Tl11CuPa4F32(0 1 1) surface (Cm, no. 8) by r2SCAN -> surface formation energy 0.16 J/m2
W2MoCl6(1 0 0) surface (Cmce, no. 64) by r2SCAN+rVV10 -> surface formation energy 0.14 J/m2
Sr4La3Ge13 (Cmcm), (010) surface by r2SCAN -> surface formation energy 0.39 J/m2
PtGeO4(1 0 0) surface (Cmmm, no. 65) by r2SCAN -> surface formation energy 1.34 J/m2
Sc3C2(0 1 0) surface (Fddd, no. 70) by PBEsol -> surface formation energy 1.28 J/m2
Rb8WMo8Sb6TeO48 (C2), (021) surface by r2SCAN -> surface formation energy 0.56 J/m2
ScNiB2 (Cmcm), (010) surface, no spin by r2SCAN -> surface formation energy 2.64 J/m2
Zr2TeI2(0001) surface (P63/mmc, no. 194) by r2SCAN+rVV10 -> surface formation energy 0.15 J/m2
Sr16Bi7PdPtSc7O48(1 1 0) surface (P1, no. 1) by r2SCAN (remark: may be polar) -> surface formation energy 1.30 J/m2
Bi2S3(0 1 0) surface (P21/c, no. 14) by r2SCAN+rVV10 -> surface formation energy 0.24 J/m2
NiAg4Sn4(11-22) surface (P-6m2, no. 187), non-spin-polarized by r2SCAN (remark: perhaps lowered by a distortion) -> surface formation energy 0.72 J/m2
ZrP2(2 0 -1) surface (C2/m, no. 12) by r2SCAN -> surface formation energy 1.05 J/m2